HSE06 predicts that Ni4Au3(100) surface (space group I4/mmm, tetragonal) (5.5-Å-thick slab) (remark: doubtful: it includes the strain energy of another functional's geometry) has a surface formation energy of 0.87 J m-2.
BEEF-vdW predicts that MnCuGa(10-10) surface (space group P63/mmc, hexagonal) (10.6-Å-thick slab) (remark: doubtful: it includes the strain energy of another functional's geometry) has a surface formation energy of 1.48 J m-2.
SevenNet-0 (machine-learned potential) predicts that the (11-20) surface of CsCoF3 (space group P63/mmc) (12.5 Å film) has a surface formation energy of 0.21 J m-2.
PBEsol gives palladium(II) selenide(11-20) surface (space group R3m, rhombohedral) (10.6-Å-thick slab) a surface formation energy of 0.57 J m-2.
PBEsol+D3(BJ) gives KH2N(010) surface (space group P21212, orthorhombic) (10.5-Å-thick slab) (remark: doubtful: it includes the strain energy of another functional's geometry) a surface formation energy of 0.29 J m-2.
LDA predicts that the (010) surface of CdZn2Se3 (space group Cc) (18.4 Å film) (remark: doubtful: it includes the strain energy of another functional's geometry) has a surface formation energy of 0.47 J m-2.
mBEEF predicts that AuSnBi2(100) surface (space group Pmmn, orthorhombic) (3.9-Å-thick slab) (remark: doubtful: it includes the strain energy of another functional's geometry) has a surface formation energy of 0.36 J m-2.
TM gives Ga3Al2As5(100) surface (space group I-4m2, tetragonal) (6.0-Å-thick slab) (remark: doubtful: it includes the strain energy of another functional's geometry) a surface formation energy of 0.82 J m-2.